Simulation summary

| Crystal | Space group | System | Theory | Remark | Result |
|---|---|---|---|---|---|
| α-Al2O3 | R-3c | C on O's site next to a vacancy of O, net spin 0 μB at charge +2 and 1 μB at charge +1, in a metastable form at charge +1 | HSE06 | it has rearranged away from the named sites; a lower electronic state was found; the carrier changes its orbital on the way; from an extrapolated curve; such barriers missed their lab check, and real ones can be far lower | classical capture barrier from the configuration-coordinate curves (hole capture at charge +1) 0.35 eV |
| Sc/Mo co-substituted Pca2₁ HfO₂ (Sc on 6.25% of cation sites, Mo on 3.12% of cation sites) | - | zero external stress, single Hf₂₉Sc₂MoO₆₄ SQS cell, lowest-lying free (unconstrained) switching path found, 32-f.u. cell | GGA-PBEsol | not checked against measurements | switching barrier 57.4 meV per formula unit |
| Fe_Zr in free-standing monolayer 1T-ZrSe₂ | - | - | dielectric-dependent range-separated hybrid r2SCAN | such values missed their lab check | transition level above valence band (-1/-2) 1.51 eV; transition level below conduction band (-1/-2) 0.32 eV; transition level relative to the vacuum level (-1/-2) -4.99 eV |
| bixbyite Y₂O₃ | - | Ni_Y, Y site surrounded by 6 O atoms averaging 2.28 Å away, m_tot(q = -2) = 1 μB, m_tot(q = -3) = 0 μB, q = -3 not in its ground-state configuration | HSE06 | it has rearranged away from the named sites; a lower electronic state was found; one charge would lose its carrier to a band; one vibration describes it poorly; the host also self-traps holes; such values missed their lab check | emission width at 0 K (hole capture at charge -3) 0.45 eV |
| otherwise H-covered diamond(110) | - | reaction BH2* → BH* + H* (decomposition of an adsorbed fragment; the group's H moves to a surface C atom that is bonded to its site) at two bonded surface atoms (C-BH2 and bare C), 1.07 nm² cell | HSE06-D3(BJ)//r2SCAN+rVV10 | r2SCAN+rVV10 missed its lab check on barriers; other bonds change too; the surface rearranged as it relaxed | activation barrier 1.20 eV; reverse barrier 1.05 eV |
| ZrSi₂ | Cmcm, No. 63 | freestanding nanowire (growth direction [100], diameter 0.83 nm), 12 atoms/cell, cell formula Zr₄Si₈, 300 K, I ∥ wire axis | RPBE on rescaled r2SCAN geometries | not checked against measurements; partly reconstructed from the ideal cut | ballistic conductance 2.04 G₀; ballistic conductance per cross-sectional area 0.287 ×10¹⁵ S/m²; ratio to the bulk's ballistic conductance per area 0.841; ratio to the bulk's conductivity (at the same constant relaxation time) 0.447 |
| InP | - | N_P–Hᵢ complex, charge 0, spin 1/2, about C3v symmetry, nucleus: P with 4 In at 2.56 to 2.59 Å, 4.92 Å from the atom with the most spin, mean of 6 alike | r2SCAN on HSE06 geometries | the isotropic part lacks core polarization | isotropic ³¹P hyperfine coupling a 6.24 MHz; axial ³¹P hyperfine coupling b (A∥ = a + 2b) 1.78 MHz |
| monoclinic HfO₂ | P2₁/c, No. 14 | F_O–Sr_Hf complex, charge 0, spin 1/2, on the O site with 3 Hf at a mean 2.08 Å, about C1 symmetry, nucleus: Hf with 7 O at 2.03 to 2.27 Å, 3.91 Å from the atom with the most spin | PBEsol on HSE06 geometries | this charge is never the stable one; the isotropic part lacks core polarization | isotropic ¹⁷⁷Hf hyperfine coupling a 4.29 MHz; axial ¹⁷⁷Hf hyperfine coupling b (A∥ = a + 2b) 3.89 MHz |